Simulation summary

When neutral aluminum on the indium site (Al(In)) in AlInN2 (P3m1) (36-atom simulation cell) is calculated with GGA-PBEsol, the calculated widest gap near the Fermi level is 1.103 eV and the calculated gap between filled and empty levels is 1.103 eV. Experimentally, Al0.5In0.5N (alloy, wurtzite, P63mc) has an optical gap of 2.56 eV (film, sputtered on sapphire, degenerate n-type 10^20-10^21 cm-3, Burstein-Moss shifted).
When Sn4SeS3 (Pm-3m) is calculated with r²SCAN (remark: doubtful: it includes the strain energy of another functional's geometry), the energy of mixing from SnSe and SnS in the Fm-3m structure is 10.78 meV/atom.